First-principles data

Crystal; Symmetry; Theory; Density of states at the Fermi level [per eV per atom]
LiCaSn; P-6m2; r2SCAN meta-GGA; 0.34
YCu4Ga8; I4/mmm; r2SCAN meta-GGA; 0.29
hexagonal Sc₂MnCo₃; #194; r2SCAN meta-GGA; 0.65
orthorhombic BaRh₂Zn; #59; r2SCAN meta-GGA; 0.83